In experiments on Cd3P2 (P42/nmc), the band gap is 0.55 eV (tetragonal, low (cryogenic) temperature). With DD-RSH-CAM with spin-orbit coupling, we obtain for alpha-cadmium phosphide in P4₂/nmc (based on the r2SCAN crystal structure) a calculated E_g^dir of 0.58 eV.